When MoVSi (F-43m) is calculated with DFT-PBEsol, the mass per unit volume is 6.048 g/cm3, the average distance from each atom to its closest neighbor is 2.499 Å, the lattice parameter a is 5.771 Å and the average V-site bond length (8 nearest neighbors) is 2.499 Å.
When cubic antiperovskite Na3OCl (-1% biaxial strain in the (111) plane) is calculated with PBEsol+D3(BJ), the harmonic average of the effective mass of holes over crystal directions is 1.609 m_e, the E(ε) − E(0) is 0.850 meV per atom and the average in-plane stress (σ_xx + σ_yy)/2 (tensile > 0) is -0.757 GPa.